Simulation summary

Formula; Symmetry; Functional; Result
cubic Al4ZrTa; #216; DFT (PBEsol); volume 16.4 Å³ per atom
monoclinic TiMo2Te6; #12; optB88-vdW; density of states within about 0.2 eV of the Fermi level 0.412 states/eV per atom
Be2CuAlTe4; I-42m; SevenNet-l3i5 (machine-learned potential); bulk modulus 46 GPa
tetragonal Al6YLu; #123; DFT (PBEsol); density of states within about 0.2 eV of the Fermi level 0.334 states/eV per atom